At the PBEsol+DMFT level, Al3Mo2 in No. 12 shows a largest screened d-shell local moment in the paramagnetic phase of 0.153 μB, a highest instantaneous on-site magnetic moment of the d electrons of 1.748 μB and a mass enhancement factor of 1.129.
At the PBEsol+DMFT level, CrFe2NSc in No. 123 shows a largest screened d-shell local moment in the paramagnetic phase of 1.774 μB and a highest instantaneous on-site magnetic moment of the d electrons of 2.576 μB.
At the PBEsol+DMFT level, InIr3V2 in No. 123 shows a largest screened d-shell local moment in the paramagnetic phase of 0.365 μB, a highest instantaneous on-site magnetic moment of the d electrons of 1.859 μB and a mass enhancement factor of 1.280.
According to PBEsol+DMFT, aluminium vanadate (AlVO4) in No. 63 has a largest screened d-shell local moment in the paramagnetic phase of 0.000 μB and a highest instantaneous on-site magnetic moment of the d electrons of 1.476 μB.
At the PBEsol+DMFT level, InOTi3 in No. 65 shows a largest screened d-shell local moment in the paramagnetic phase of 0.220 μB, a highest instantaneous on-site magnetic moment of the d electrons of 1.642 μB and a mass enhancement factor of 1.296.
According to PBEsol+DMFT, B4Nb2Sc in No. 71 has a largest screened d-shell local moment in the paramagnetic phase of 0.000 μB, a highest instantaneous on-site magnetic moment of the d electrons of 1.686 μB and a mass enhancement factor of 1.049.
According to PBEsol+DMFT, Fe2Sn3Si in I4mm has a largest screened d-shell local moment in the paramagnetic phase of 0.947 μB, a highest instantaneous on-site magnetic moment of the d electrons of 1.921 μB and a mass enhancement factor of 2.422.
According to PBEsol+DMFT, nickel(II) telluride (NiTe) in No. 166 (+2% uniaxial strain along [1-100]) has a largest screened d-shell local moment in the paramagnetic phase of 0.078 μB, a highest instantaneous on-site magnetic moment of the d electrons of 1.009 μB and a mass enhancement factor of 1.329.
According to PBEsol+DMFT, CNb2Se2 in No. 166 has a largest screened d-shell local moment in the paramagnetic phase of 0.000 μB, a highest instantaneous on-site magnetic moment of the d electrons of 1.670 μB and a mass enhancement factor of 1.054.
According to PBEsol+DMFT, AlCaNi4 in No. 216 has a largest screened d-shell local moment in the paramagnetic phase of 0.121 μB, a highest instantaneous on-site magnetic moment of the d electrons of 0.988 μB and a mass enhancement factor of 1.610.
At the PBEsol+DMFT level, BO4V in No. 141 shows a largest screened d-shell local moment in the paramagnetic phase of 0.040 μB and a highest instantaneous on-site magnetic moment of the d electrons of 1.464 μB.
According to PBEsol+DMFT, CoGaGe in No. 129 has a largest screened d-shell local moment in the paramagnetic phase of 0.300 μB, a highest instantaneous on-site magnetic moment of the d electrons of 1.379 μB and a mass enhancement factor of 1.508.
According to PBEsol+DMFT, 2H-vanadium diselenide has a largest screened d-shell local moment in the paramagnetic phase of 0.596 μB, a highest instantaneous on-site magnetic moment of the d electrons of 1.872 μB and a mass enhancement factor of 1.689.
According to PBEsol+DMFT, HfMgPd2 in No. 225 (+2% biaxial strain in the (111) plane) has a largest screened d-shell local moment in the paramagnetic phase of 0.015 μB, a highest instantaneous on-site magnetic moment of the d electrons of 0.713 μB and a mass enhancement factor of 1.007.
According to PBEsol+DMFT, CuBrCl in P21/m has a largest screened d-shell local moment in the paramagnetic phase of 0.028 μB, a highest instantaneous on-site magnetic moment of the d electrons of 0.357 μB and a mass enhancement factor of 1.009.
At the PBEsol+DMFT level, CsCl-type rhodium aluminide (+1% biaxial strain in the (111) plane) shows a largest screened d-shell local moment in the paramagnetic phase of 0.036 μB, a highest instantaneous on-site magnetic moment of the d electrons of 1.123 μB and a mass enhancement factor of 1.072.
At the PBEsol+DMFT level, S3Se3TiZr2 in No. 156 shows a largest screened d-shell local moment in the paramagnetic phase of 0.017 μB and a highest instantaneous on-site magnetic moment of the d electrons of 1.431 μB.
According to PBEsol+DMFT, L12 Rh3Zr has a largest screened d-shell local moment in the paramagnetic phase of 0.073 μB, a highest instantaneous on-site magnetic moment of the d electrons of 1.251 μB and a mass enhancement factor of 1.117.
According to PBEsol+DMFT, Fe2Mn2N in No. 123 has a largest screened d-shell local moment in the paramagnetic phase of 3.082 μB and a highest instantaneous on-site magnetic moment of the d electrons of 3.368 μB.
According to PBEsol+DMFT, MoRu9W2 in No. 164 has a largest screened d-shell local moment in the paramagnetic phase of 0.134 μB, a highest instantaneous on-site magnetic moment of the d electrons of 1.768 μB and a mass enhancement factor of 1.176.
According to PBEsol+DMFT, V4WZr in No. 216 (at 3 GPa) has a largest screened d-shell local moment in the paramagnetic phase of 0.221 μB, a highest instantaneous on-site magnetic moment of the d electrons of 1.876 μB and a mass enhancement factor of 1.186.
At the PBEsol+DMFT level, AlCo2Ni2 in No. 12 shows a largest screened d-shell local moment in the paramagnetic phase of 0.680 μB, a highest instantaneous on-site magnetic moment of the d electrons of 1.538 μB and a mass enhancement factor of 1.985.
At the PBEsol+DMFT level, CoFe2Pt5 in No. 139 shows a largest screened d-shell local moment in the paramagnetic phase of 2.824 μB and a highest instantaneous on-site magnetic moment of the d electrons of 2.980 μB.
At the PBEsol+DMFT level, IrMoNb2 in No. 225 shows a largest screened d-shell local moment in the paramagnetic phase of 0.082 μB, a highest instantaneous on-site magnetic moment of the d electrons of 1.716 μB and a mass enhancement factor of 1.073.
At the PBEsol+DMFT level, NbTa4 in No. 139 shows a largest screened d-shell local moment in the paramagnetic phase of 0.119 μB, a highest instantaneous on-site magnetic moment of the d electrons of 1.737 μB and a mass enhancement factor of 1.024.
According to PBEsol+DMFT, NiAs-type titanium monosulfide (-1.2% uniaxial strain along [1-100]) has a largest screened d-shell local moment in the paramagnetic phase of 0.181 μB, a highest instantaneous on-site magnetic moment of the d electrons of 1.619 μB and a mass enhancement factor of 1.278.
At the PBEsol+DMFT level, CrMoPt8V2 in No. 69 (remark: not the ground state) shows a largest screened d-shell local moment in the paramagnetic phase of 2.066 μB, a highest instantaneous on-site magnetic moment of the d electrons of 2.847 μB and a mass enhancement factor of 2.051.
At the PBEsol+DMFT level, C54 titanium disilicide (-3.6% biaxial strain in the (001) plane, other dimensions held) shows a largest screened d-shell local moment in the paramagnetic phase of 0.089 μB, a highest instantaneous on-site magnetic moment of the d electrons of 1.646 μB and a mass enhancement factor of 1.089.
According to PBEsol+DMFT, Al6Ti2Y in No. 191 has a largest screened d-shell local moment in the paramagnetic phase of 0.206 μB, a highest instantaneous on-site magnetic moment of the d electrons of 1.686 μB and a mass enhancement factor of 1.178.
At the PBEsol+DMFT level, TaCo2As2 in P-3m1 shows a largest screened d-shell local moment in the paramagnetic phase of 0.147 μB, a highest instantaneous on-site magnetic moment of the d electrons of 1.385 μB and a mass enhancement factor of 1.278.
According to PBEsol+DMFT, AlPdRh2 in No. 123 (on the lattice of Rh2CuAl) has a largest screened d-shell local moment in the paramagnetic phase of 0.128 μB, a highest instantaneous on-site magnetic moment of the d electrons of 1.186 μB and a mass enhancement factor of 1.205.
According to PBEsol+DMFT, Fe2MoNSc in No. 123 (remark: not the ground state) has a largest screened d-shell local moment in the paramagnetic phase of 1.336 μB, a highest instantaneous on-site magnetic moment of the d electrons of 2.134 μB and a mass enhancement factor of 2.553.